DFT results

crystal  symmetry  system  functional  remark  result
β-Si3N4(0001) with 6.0 NH2 and 6.0 NH per nm²  -  etch step (*N)2SiF2 + CH2F2(g) → (*N)SiF3 + *N(CH2F) (CH2F2 breaking the Si-N back bond; once the site has reacted with 1 HF; the site also has a dative bond to *NH2), 1.50 nm² cell  r2SCAN+rVV10  not checked against measurements; other bonds change too  energy change of reaction from isolated reactants to product, best site found -0.50 eV
amorphous multicomponent oxide with In, Ga and Zn cations in a mole ratio of 1:1:4  -  In atom (bonded to 5 O; 2.83 Å from the defect) at interstitial H (charge -1; as H on metal; nearest metals Zn at 1.7 Å, Zn at 1.7 Å, In at 2.8 Å, Ga at 3.0 Å and Zn at 3.4 Å)  r2SCAN  such values missed their lab check, which had only other elements; a learned potential made the glass; usually not the lowest form at this charge; the sign means little, as η is near 1  ¹¹⁵In NQCC (C_Q) 221 MHz; ηQ 1
Si(110), with one H on each top Si atom, after adsorbing 2.4 HCl per nm²  -  removal of one surface atom as SiCl2(g), 1.25 nm² cell  RPBE//r2SCAN+rVV10  not checked against measurements; a rebuilt layer, which a real surface needn't reach; an upper bound  ΔE_removal at the most favorable site found, with any ligands drawn from the surface 1.16 eV
H_i in amorphous InGaZnO4 generated with a cooling rate of 270 K/ps  -  Fermi level at the conduction band minimum (CBM), statistics over 32 possible electron trap sites  HISS  a learned potential made the glass  fraction of sites with stable charge state +1 88 %; fraction of sites with stable charge state -1 12 %
the gas-phase dissociative electron attachment e⁻ + CF3CH=CHF → CF3CHCH⁻ + F  -  parent molecule: (E)-1,3,3,3-tetrafluoropropene  r2SCAN-D4//ωB97X-D3(BJ)  not checked against measurements  thermochemical threshold Eth(0 K) 3.79 eV
4H-carborundum  No. 186  Au dopant on a Si site, hexagonal Si site, spin moment 1 μB in charge state -2 and 0 μB in charge state -3  HSE06  such values missed their lab check  emission FWHM at 0 K for hole capture in charge state -3 0.34 eV
hydrogen-passivated Ge(100)-2×1 surface with one hydrogen atom on each dimer atom  -  etch step (*Ge)2(*GeH)GeH + H2O(g) + H2O(g) → (*Ge)2GeH(OH) + *GeH2 + H2O(g) (H2O breaking the Ge-Ge dimer bond, with a second H2O as the proton's relay), periodic slab with a lateral area of 1.28 nm²  r2SCAN+rVV10  -  product Ge-O bond length (new bond) 1.81 Å; product Ge-H bond length (new bond) 1.53 Å
aqueous-phase reaction between H2O and Si(OH)3(OSiF(OH)2) producing SiF(OH)3 and Si(OH)4  -  1 M undissociated species in pure water, implicit solvent only  ωB97M-V/C-PCM//B3LYP-D4  checked against only a few measurements  G(products) − G(reactants) at 25 °C 2.9 kJ mol⁻¹